| compound | symmetry | functional | remark | result |
|---|---|---|---|---|
| Zr4SeS3 | I4mm, #107 | PET-OMAD-S (machine-learned potential) | - | shear modulus (Hill average) 47.75 GPa; Young's modulus (Hill average) 125.2 GPa; highest zone-centre vibration of the computed cell 326.3 cm⁻¹; energy of mixing from ZrS and ZrSe in the P4/nmm structure 15.94 meV/atom; Poisson's ratio (Hill average) 0.311; longitudinal speed of sound in a polycrystal 5.278 km/s |
| Li2AcBSe4 | I-42m | PET-OMat-S+D3(BJ) (machine-learned potential) | - | shear modulus (Hill average) 28.47 GPa; Young's modulus (Hill average) 73.82 GPa; elastic constant C11 105.8 GPa; elastic constant C12 42.50 GPa; elastic constant C13 42.87 GPa; elastic constant C33 80.67 GPa |
| Cd3HgS3Se | Pm, #6 | SevenNet-l3i5 (machine-learned potential) | - | shear modulus (Hill average) 14.76 GPa; Young's modulus (Hill average) 40.38 GPa; Poisson's ratio (Hill average) 0.368; longitudinal speed of sound in a polycrystal 3.611 km/s; transverse speed of sound in a polycrystal 1.652 km/s; elastic Debye temperature 183.9 K |
| MgHgZn2Te4 | P3m1, #156 | PET-OMat-S (machine-learned potential) | - | shear modulus (Hill average) 15.91 GPa; Young's modulus (Hill average) 41.76 GPa; elastic constant C11 57.87 GPa; elastic constant C12 27.69 GPa; elastic constant C13 22.89 GPa; elastic constant C33 72.16 GPa |
| Y2S2Te | Immm, #71 | DFT (PBEsol) | - | shear modulus (Hill average) 23.21 GPa; Young's modulus (Hill average) 60.25 GPa; Poisson's ratio (Hill average) 0.298; longitudinal speed of sound in a polycrystal 4.374 km/s; transverse speed of sound in a polycrystal 2.348 km/s |
| half-Heusler LiMgSb | - | PET-OMAD-S (machine-learned potential) | - | shear modulus (Hill average) 24.63 GPa; Young's modulus (Hill average) 60.50 GPa; elastic constant C11 64.29 GPa; elastic constant C12 23.55 GPa; elastic constant C44 27.96 GPa; Poisson's ratio (Hill average) 0.228 |
| AuCoS2 | R-3m, #166 | SevenNet-l3i5 (machine-learned potential) | - | shear modulus (Hill average) 32.94 GPa; Young's modulus (Hill average) 88.14 GPa; elastic constant C11 110.5 GPa; elastic constant C12 51.18 GPa; elastic constant C13 74.96 GPa; elastic constant C33 283.4 GPa |
| CrPdFeNi3 | R3m, #160 | PET-OMat-S (machine-learned potential) | not the ground state | shear modulus (Hill average) 72.08 GPa; Young's modulus (Hill average) 186.9 GPa; highest zone-centre vibration of the computed cell 397.6 cm⁻¹; energy of mixing from CrPdNi4 and CrPdFe4 in the F-43m structure -4.697 meV/atom; Poisson's ratio (Hill average) 0.296; longitudinal speed of sound in a polycrystal 5.340 km/s |
| Co5Al4Si | P4/mmm, #123 | SevenNet-0 (machine-learned potential) | - | shear modulus (Hill average) 74.68 GPa; Young's modulus (Hill average) 199.1 GPa; elastic constant C11 254.6 GPa; elastic constant C12 173.8 GPa; elastic constant C13 169.1 GPa; elastic constant C33 258.8 GPa |
| V5Pt | Cmmm, #65 | SevenNet-0 (machine-learned potential) | - | shear modulus (Hill average) 41.65 GPa; Young's modulus (Hill average) 117.7 GPa; Poisson's ratio (Hill average) 0.412; longitudinal speed of sound in a polycrystal 5.571 km/s; transverse speed of sound in a polycrystal 2.151 km/s; elastic Debye temperature 302.5 K |
| Y3SbTe2 | P-3m1, #164 | PET-OMat-S (machine-learned potential) | - | shear modulus (Hill average) 25.10 GPa; Young's modulus (Hill average) 66.09 GPa; elastic constant C11 94.53 GPa; elastic constant C12 35.53 GPa; elastic constant C13 51.37 GPa; elastic constant C33 74.78 GPa |
| Ti2V2CN3 | Pm | PET-MAD-S 1.6 (machine-learned potential) | - | shear modulus (Hill average) 158.0 GPa; Young's modulus (Hill average) 395.6 GPa; Poisson's ratio (Hill average) 0.252; longitudinal speed of sound in a polycrystal 9.157 km/s; transverse speed of sound in a polycrystal 5.275 km/s; elastic Debye temperature 832.3 K |